Computed values

We ran vdW-DF3-opt1 on ordered Zr₂In₀.₅Ga₀.₅ in C2/m and found that its computed bandgap energy is 0.0 eV.
We ran MACE-MPA-0 (machine-learned potential) on CrLi₂O₂ in P3̄m1 (remark: not the ground state) and found that its elastic constant C44 is 8.42 GPa and its polycrystalline Poisson's ratio ν (Hill average) is 0.339.
We ran PBEsol on Cs₂H₂Pt in I4/mmm and found that its ω_max(Γ) of the simulation cell is 1972 cm⁻¹.
When In₂Te in R3̄m (6 GPa) is calculated with r2SCAN+SOC, the computed bandgap energy is 0.0 eV.
We ran PBEsol+DMFT on Cu₃Ni₄Pd in R3̄m and found that its maximum PM-phase persistent d-shell moment is 0.438 μ_B, its maximum equal-time d-shell moment is 1.025 μ_B and its quasiparticle mass renormalisation is 2.472.
We ran LDA (VWN) on Au₄Mn in I4/m and found that its density of states within about 0.2 eV of the Fermi energy is 0.328 states/eV per atom, its spin polarisation in the vicinity of the Fermi level is -7.36 % and its largest on-site spin moment is 3.969 μ_B. When Au4Mn (I4/m) is measured, the ordered moment is 4.15 μB (for Mn, ordered alloy).
When FGaMoO₄ in P4/nmm is calculated with G0W0+BSE, the binding energy of the lowest zero-momentum exciton is 1.639 eV, the E_opt (first bright exciton) is 4.891 eV and the 589 nm refractive index with excitonic contributions included is 1.836.
When MgSe₃Te₂Zn₄ in P1 is calculated with LDA, the electron band mass is 0.09 mₑ.
When ordered Mo₀.₇₅W₀.₂₅N₂ in P6̄m2 is calculated with PBEsol, the elastic constant C33 is 1007 GPa, the elastic constant C44 is 223.2 GPa, the ω_max(Γ) of the simulation cell is 1097 cm⁻¹, the alloy formation enthalpy from the P6̄m2 parent compounds MoN₂ and WN₂ is -1.034 meV atom⁻¹, the polycrystalline Poisson's ratio ν (Hill average) is 0.241 and the longitudinal sound velocity v_l (polycrystalline) is 8.735 km s⁻¹.
When GaN₆Sc₅ in Pmmm is calculated with PBEsol, the E_form is -1.7 eV per atom.
When CuHfRh₂ in P4/mmm is calculated with HSE06, the V/N is 15 Å³ per atom.
We ran r2SCAN+rVV10 on PbSSeSn in R3m (uniaxially strained by +0.8% along [11̄00]) and found that its V/N is 27 Å³ per atom.